First-principles data

Calculations on a single Ir adatom on Ir(110) with RPBE (remark: the same calculation in r2SCAN+rVV10 missed its lab check on metal adatoms) yield an E_ads (vs. isolated atom, negative = bound) of -5.958 eV. Calculations on the reaction Hf(NMe2)4 → C8H23HfN4* + H* (by C-H scission; Hf(NMe2)4 = tetrakis(dimethylamido)hafnium) at a full inhibitor layer of acetic acid (bound by AcOH → C2H3O* + O* + ½ H2; 3.9 per nm²), less one molecule per cell, on bare Mo(110) (1.54 nm² cell, gas at 10 Pa) with transition-state theory on r2SCAN+rVV10 (remark: not checked against measurements; an unconfirmed saddle; with estimated vibrations) yield an activation energy for reaction out of the adsorbed state from the Arrhenius equation at 250 °C of 0.30 eV, a log10(A / s⁻¹) for the reaction from the adsorbed state at 250 °C of 13.1, a log10 of the surface reaction rate constant relative to the adsorbed state, k in s⁻¹, T = 250 °C of 10.2, a log10 of the backward rate constant (s⁻¹) at 250 °C of 1.1 and a log10 of the reaction probability per surface collision at 250 °C of 0.0. Calculations on the 180° domain wall on (10-10) in wurtzite MgS (the zigzag inversion boundary IDB*) with HSE06 on r2SCAN+rVV10 geometries (remark: not checked against measurements; small changes of the gap are unreliable) yield a computed band-gap energy (of a single domain, on the supercell's k-mesh) of 4.5 eV, a computed band-gap energy (with the walls, on the supercell's k-mesh) of 4.5 eV, a VBM shift relative to a single domain of 0.06 eV and an Ec − Ec(single domain) of 0.01 eV. With ωB97X-D3(BJ), we obtain for gaseous SeH(SiMe3)⁺ (doublet, cation of: hydrido(trimethylsilyl)selenium) a zero-point energy EZP of 3.249 eV. Calculations on a substitutional nitrogen impurity (N_O) in amorphous InGaZnO4 prepared by melt quenching at 270 K/ps (at an O site originally bonded to Zn at 1.93 Å, In at 2.06 Å, In at 2.13 Å, Fermi level at the conduction band minimum, against ½N2 and ½O2) with r2SCAN (remark: a learned potential made the glass; not checked against measurements, and a related check on crystals missed; a single hole may be bound too weakly; one site in one model) yield a formation energy at charge 0 of 4.58 eV. Calculations on N-site Si in boron nitride (BN) in F-43m, no. 216 (charge -1, no free-carrier scattering, 1e20 defects/cm³) with r2SCAN + T-matrix and Boltzmann transport (remark: this method missed its lab check on dopants that give free carriers; the defect's scattering is probably a little low) yield a drop in κ_lat at T = 300 K of 41 % and an excess thermal resistivity at 300 K of 0.85 m K/kW. With HISS, we obtain for oxygen vacancy in amorphous gallium–zinc oxide (Ga:Zn atomic ratio 1:5) (remark: a learned potential made the glass; leaves out levels buried in the valence band) a σ(occupied KS defect level) over sites, q = 0 of 0.44 eV. Calculations on an O atom (neighbours Ga at 1.86 Å (which has 5 O), Ga at 1.89 Å (4 O), Ga at 1.91 Å (5 O); 2.31 Å from the defect) at an O vacancy (charge +2; the missing O was bonded to 4 Ga; nearest metals Ga at 1.9 Å, Ga at 2.1 Å, Ga at 2.4 Å, Ga at 2.6 Å and Ga at 3.1 Å) in Ga2O3 (amorphous) with r2SCAN (remark: such values missed their lab check; a learned potential made the glass) yield a ¹⁷O C_Q of 5.50 MHz and an electric field gradient asymmetry parameter of 0.08. With r2SCAN-D4//ωB97X-D3(BJ), we obtain for gaseous Ga(CF3)2 (name: bis(trifluoromethyl)gallium) (remark: not checked against measurements) a vertical ionisation energy (VIE) of 8.99 eV, an adiabatic ionization potential of 7.93 eV, a vertical EA of 1.97 eV, an adiabatic electron affinity EA_ad of 2.65 eV and a vertical detachment energy (VDE) of the anion of 3.13 eV. With rev-vdW-DF2//r2SCAN+rVV10, we obtain for the etch step (*O)(*Si)(*SiH)SiH + F2(g) → (*O)(*SiH)SiHF + *SiF (F2 breaking the Si-Si back bond; O inserted in one of its back bonds) on H/Si(100)-(2×1) with H-Si-Si-H dimers (1.18 nm² cell) (remark: not checked against measurements) a relative energy of the product (separated reactants = 0) of -7.28 eV. With r2SCAN+rVV10, we obtain for an unsupported 6-cation-layer ZrO2 (010) slab cleaved from the monoclinic P21/c phase (in-plane lattice relaxed, with areas as cut, bare) (remark: not checked against measurements) a lower principal in-plane strain from the bulk's lattice (positive if tensile) of -2.12 %, a higher principal in-plane strain from the bulk's lattice (positive if tensile) of 0.23 % and an energy gained by relaxing the in-plane lattice of 13.3 meV per cation. With r2SCAN ΔSCF on r2SCAN+rVV10 geometries, we obtain for a Cl atom (bonded to Si of the surface) of reacted ZrCl4 (split into Cl3Zr (on O) and Cl (on Si)) on amorphous SiO2 bearing 4.1 silicon-bound CH3 groups per square nanometer (coverage 0.69 per nm²) (remark: its lab check passed, but had no case like this; one small patch, and a learned potential made the glass; other products may be lower) a Cl 2p3/2 BE (vs. E_vac of the adsorbate-free surface, one-point calibration to experiment) of 204.70 eV. Calculations on a free-standing HfO2 slab (parent phase: tetragonal P42/nmc, orientation: (101), cation layers: 6) (indexed on a 3.6 × 3.6 × 5.2 Å cell, with 2 H2O taken up on each face per 45 Å² cell) with one-shot HSE06 on r2SCAN+rVV10 orbitals and geometries (remark: the same calculation in r2SCAN+rVV10 missed its lab check) yield a surface energy σ (mean of both faces, relative to the crystal and free H2O at 0 K) of 0.2 J/m² and an adsorption energy per H2O relative to the bare film (negative if favorable) of -1.369 eV. With HSE06, we obtain for B-site Cr in zinc blende boron monoarsenide (charge +1, 2 unpaired electrons) (remark: from a small supercell, whose images affect the defect strongly) an interatomic separation r(Cr-As) for the 4 As atoms closest to Cr of 2.30 angstrom and a stretching force constant between chromium and each of its 4 nearest arsenic atoms of 12.6 eV/Å². With ωB97M(2)//PBE0-D3(BJ), we obtain for the gas-phase reaction SiHMe(OEt)2 + NH3 → SiHMe(NH2)(OEt) + EtOH (remark: not checked against measurements) a ΔH_rxn at 298 K of 48.2 kJ/mol. With r2SCAN with semicore states, we obtain for a Zn atom (bonded to 5 O at 1.88 to 2.48 Å) in amorphous multicomponent oxide with In, Ga and Zn cations in a mole ratio of 1:2:1 (defect-free, quenched sample 1) (remark: such values missed their lab check; a learned potential made the glass) a ⁶⁷Zn quadrupolar coupling constant C_Q of 32.9 MHz.